Calculated properties

| Formula | Space group | System | Functional | Substitution energy [eV] |
|---|---|---|---|---|
| trigonal MoWSe2Te2 | No. 156 | substitutional Sb impurity at the W site, +2.25% (0001) epitaxial strain, dopant fraction 1/4 | rev-vdW-DF2 | 3.28 |